DFT results

| crystal | symmetry | case | functional | remark | result |
|---|---|---|---|---|---|
| HfTa2NbC4 | R3m | W_Hf defect, 1 in 4 | r²SCAN+rVV10 | - | density of states within about 0.4 eV of the Fermi level 0.300 states/eV per atom |
| NbAu2 | P6/mmm | - | HSE06 hybrid DFT | - | density of states within about 0.4 eV of the Fermi level 0.251 states/eV per atom |
| Rh3PtAl4 | P4/mmm | (110) surface plane, 10.4 Å film | PET-MAD-S 1.6 (machine-learned potential) | - | surface energy 1.69 J/m² |
| ordered Sn0.125Ge0.875Se0.125Te0.875 | P1 | neutral Se_Te defect (site 6 of 7), 32-atom cell, from the pure elements | rVV10 | doubtful: it includes the strain energy of another functional's geometry | formation energy -0.51 eV |
| VNi | P4/nmm | neutral V vacancy, 32-atom cell | r2SCAN meta-GGA | - | mean outward shift of the defect site's first shell of neighbours -0.053 Å; largest shift of a host atom 0.136 Å |
| BaIr4In6 | - | slab model of the (001) surface, about 10 Å thick (on the ordered crystal's own axes), with Mg for the outermost In | HSE06 hybrid DFT | - | work function 3.16 eV |
| Ba2MgP2 | Ibam | - | r2SCAN meta-GGA | - | lattice constant a 7.070 Å; lattice constant b 13.11 Å; lattice constant c 6.488 Å |
| CrRh | P4/mmm | Pd_Rh defect, 1 in 16 | HSE06 hybrid DFT | - | substitution energy 0.48 eV |
| AgGaSeS | Pc | - | r2SCAN meta-GGA | - | mean electron effective mass 0.14 electron masses |
| In2GaAs2Sb | I-4m2 | - | DFT (PBEsol) | - | bulk modulus 53 GPa |
| La3NiIn3Ge2 | P-62m | (10-10) surface plane, 12.9 Å film | optB88-vdW | - | density of states within about 0.2 eV of the Fermi level 0.574 states/eV per atom |
| Au4Ag3 | Immm | - | r²SCAN+SOC | - | density of states within about 0.2 eV of the Fermi level 0.236 states/eV per atom |
| Cu2In5GaP4S4 | I-42m | - | r2SCAN meta-GGA | - | volume 22.7 Å³ per atom |
| SrAuZn11 | P-1 | neutral V_Zn defect (next to 1 Au, 1 Sr and 12 Zn), 26-atom cell | r²SCAN+SOC | - | density of states within about 0.4 eV of the Fermi level 0.318 states/eV per atom |
| YCoAl2 | Cmcm | - | r2SCAN meta-GGA | - | calculated band gap 0.00 eV |
| MgSn2As2 | - | slab model of the (11-20) surface, about 8 Å thick (on the ordered crystal's own axes), with Zn for the outermost Sn | HSE06 hybrid DFT | - | calculated smallest direct gap 1.099 eV |
| Ta2N | P-31m | Ag substituting for Ta, 1 in 18 | r2SCAN meta-GGA | - | substitution energy 3.37 eV |
| Mg2Pt | I4/mcm | (101) surface, 14.7 Å film | r2SCAN meta-GGA | - | surface energy 1.23 J/m² |
| WRhPt | I4mm | (110) surface plane, 5.8 Å film | DFT-LDA | - | calculated band gap 0.00 eV |
| In2Al5As7 | Cm | neutral As_In defect (site 2 of 2), 42-atom cell, from the pure elements | PET-OMat-S (machine-learned potential) | - | formation energy 1.44 eV |
| GeGa2O4 | Ama2 | Sn_Ga defect, 1 in 12 | r2SCAN meta-GGA | - | net spin moment of the cell 1 μB; largest spin moment on one atom 0.211 μB |
| K2FeRuS6 | R3m | - | DFT (PBEsol) | - | shear modulus (Hill average) 15.37 GPa; Young's modulus (Hill average) 39.94 GPa; highest zone-centre vibration of the computed cell 418.6 cm⁻¹; energy of mixing from KRuS3 and KFeS3 in the R-3m structure 1.314 meV/atom; Poisson's ratio (Hill average) 0.299; longitudinal speed of sound in a polycrystal 4.027 km/s |
| barite-type TlO4Cl | - | - | HSEsol+SOC | - | calculated band gap 5.90 eV |
| MgPd9Cu2 | P4/mmm | neutral V_Pd defect (site 4 of 4), 48-atom cell | r2SCAN meta-GGA | - | density of states within about 0.4 eV of the Fermi level 0.848 states/eV per atom |
| NbMnRu2 | P4/mmm | Re_Mn defect, 1 in 8 | DFT (PBEsol) | - | substitution energy 0.89 eV |
| Cs2Lu2Bi2S | I4/mmm | neutral V_Lu defect, 35-atom cell, from the pure elements | PET-OMAD-S (machine-learned potential) | - | formation energy 3.08 eV |
| MgHg2Se2S | P1 | - | DFT-LDA | - | formation energy -0.66 eV per atom |
| Zr5Ta3Co2Ni2 | Cm | - | r2SCAN meta-GGA | - | formation energy -0.19 eV per atom |
| Y2Mo2Ge2C | C2/m | (100) surface plane, 9.2 Å film | HSE06 hybrid DFT | - | density of states within about 0.2 eV of the Fermi level 0.390 states/eV per atom |
| BaIrNiZn | R3m | (11-20) surface plane, 6.4 Å film | MACE-MPA-0 (machine-learned potential) | doubtful: the cells may differ in a second way, such as a distortion that only some of them made, so their differences needn't come from the stated change | surface energy 0.90 J/m² |
| MoCoGa | F-43m | (110) surface, 9.8 Å film | DFT (PBEsol) | - | surface energy 2.75 J/m² |
| U2SbN2 | I4/mmm | (100) surface plane, 7.6 Å film | r2SCAN meta-GGA | - | net magnetic moment 0.29 μB per atom |